Computed values

[HSE] beta-Ga2O3: computed band gap = 4.18 eV; vs experiment: band gap 4.9 eV (monoclinic)
[r²SCAN] ScCoGa intermetallic (space group Pnma, No. 62): largest atomic moment = 0.92 μB, magnetisation = 0.00 T, size of the spin polarisation at Fermi level = 0.00 %, lead of parallel spins over the best other order = -16 meV per magnetic atom
[r²SCAN+rVV10] HfSiSe (space group I4/mmm, No. 139): formation energy = -1.03 eV/atom
[r²SCAN] rubidium calcium magnesium fluoride Rb2CaMgF6 (space group P4/mbm, No. 127): bulk modulus = 60 GPa
[r²SCAN] potassium tin oxide K2Sn2O3 (space group Pnma, No. 62): formation energy = -1.57 eV/atom
[r²SCAN] copper scandium gallium oxide CuSc2GaO5 (space group P-6m2, No. 187): formation energy = -2.79 eV/atom
[r²SCAN] Sn2Nb5O12 (space group P-1): bulk modulus = 44 GPa
[r²SCAN] magnesium zinc titanium sulfide Mg11Zn4TiS16 (space group P1, No. 1), (-332) facet: surface energy = 0.61 J/m2
[the study of doping limits (r²SCAN, against HSE06's band edges)] SrGeSF (space group R-3m): p-type doping limit above the valence-band top = -0.63 eV, n-type doping limit below the conduction-band bottom = 0.03 eV
[r²SCAN+U] Ba4Mn4MoO3(PO4)(P2O7)3 (space group P1, No. 1): bulk modulus = 66 GPa
[r²SCAN+U] AlCrMoO6 (space group P42nm): largest atomic moment = 2.37 μB, magnetisation = 0.00 T, lead of parallel spins over the best other order = -3 meV per magnetic atom
[r²SCAN] praseodymium rhodium sulfide PrRhS3 (space group Pnma, No. 62): bulk modulus = 98 GPa
[r²SCAN+rVV10] zirconium gallium telluride Zr2Ga5Te2 (space group I4/mmm, No. 139): volume = 20.4 Å³/atom
[r²SCAN+rVV10] niobium sulfide Nb5S2 (space group I4/mmm, No. 139): net magnetic moment = 0.00 μB/atom
[r²SCAN] La5Sn4 intermetallic (space group Pnma, No. 62), elements: metals: energy of the cheapest swap of two unlike atoms = 2.81 eV
[evGW0 from r²SCAN] Ti2Pt2PbSn (space group P-4m2): least direct gap by evGW0 = 0.98 eV
[r²SCAN+rVV10] HfGe11S24 (space group P2, No. 3): net magnetic moment = 0.00 μB/atom
[HSE06, as a correction to r²SCAN+rVV10] Mg4CdS5 (space group I4/m), (310) surface, atoms: as cut, against: water: ionisation energy by HSE06 = 5.19 eV, electron affinity by HSE06 = 2.10 eV
[r²SCAN+rVV10] Zn2NiRe2TeO14 (space group P-3, No. 147): net magnetic moment = 0.00 μB/atom
[r²SCAN] Cd4PoSe3(102) slab (space group I-42m, No. 121): ionization energy = 5.65 eV
[r²SCAN+rVV10] magnesium indium telluride MgIn4Te4 (space group C2/m, No. 12): formation energy = -0.45 eV/atom
[HSE] Sc17RuTaMo2O36 (space group P1, No. 1): computed band gap = 2.28 eV
[r²SCAN] Sc2Fe2RuAl intermetallic (space group Cmcm, No. 63): shear modulus = 52 GPa, Young's modulus = 137 GPa
[r²SCAN] Ti2AuO (space group P63/mmc) (remark: the magnetic order is undecided): net magnetic moment = 0.06 μB/atom
[r²SCAN] Lu2Co3Ga intermetallic (space group R-3m, No. 166): formation energy = -0.33 eV/atom
[r²SCAN] CaScMg7Sn intermetallic (space group Cmcm, No. 63): volume = 24.3 Å³/atom
[r²SCAN] calcium tin arsenide Ca4SnAs4 (space group P-43n, No. 218): density = 3.93 g/cm³, energy above competing phases = 39 meV/atom, cohesive energy = 3.67 eV/atom
[r²SCAN+rVV10] SnTe3 (space group C2/m), (100) surface: surface energy = 0.24 J/m2
[r²SCAN+rVV10] AgHgZnGaSe4 (space group I-4): density = 6.32 g/cm³, energy above competing phases = 9 meV/atom, cohesive energy = 2.95 eV/atom
[r²SCAN] tungsten nickel phosphide WNiP8 (space group P-31c, No. 163), (0001) facet, no spin: surface energy = 1.03 J/m2
[r²SCAN+U+rVV10] barium nickel oxide Ba3NiO4 (space group R-3, No. 148): bulk modulus = 81 GPa
[r²SCAN] titanium ruthenium boride Ti3Ru5B2 (space group P4/mbm, No. 127), (210) facet: surface energy = 2.69 J/m2